DFT-r2SCAN run on ScInN2 (P4/mmm, #123) finished: theoretical band-gap energy = 1.01 eV